Calculations on the aqueous species Si(H2SiO4)(H3SiO4)(OH)2⁻ (tetrahedral, singlet, ligand bound by 2 O, protonated at O ×5; ligand, in any protonation state: silicate) with ωB97M-V/SMD//B3LYP-D4 with no outer waters yield a HOMO energy of -10.064 eV, a LUMO energy (may be a diffuse state) of 0.553 eV, a ΔE_solv (continuum model) of -323.0 kJ/mol and a dipole moment about the center of mass of 4.69 D.